Calculations on ScRhP (space group Pnma, #62) with r2SCAN meta-GGA yield a shear modulus μ of 94.5 GPa, a Young's modulus (Y) of 240 GPa, a transverse contraction ratio of 0.27, a ρ of 6.56 g/cm³, a B of 175 GPa and an A$_U$ of 0.10.

With r2SCAN meta-GGA, we obtain for SrYb$_2$O$_4$ (space group Pnma, #62) a shear modulus μ of 73.2 GPa, a Young's modulus (Y) of 185 GPa, a transverse contraction ratio of 0.26, a ρ of 8.42 g/cm³, a B of 128 GPa and an A$_U$ of 0.16. Experiment gives it a density of 8.42 g/cm³ (CaFe2O4 type, X-ray density, X-ray diffraction).